DFT results

baddeleyite-type hafnium(IV) oxide, Sn-vacancy pair (Sn_Hf–V_O), O site in a shell of 3 Hf, mean radius 2.08 Å, charge states +1 and 0 with net moments of 1 μB and 0 μB respectively
functional: HSE06
remark: one charge is never the lowest (negative U); the host also self-traps holes; such energies were too low in their lab check
vertical emission energy if radiative (hole capture at charge 0): 1.38 eV
vertical photoionization energy (hole release from charge +1): 4.11 eV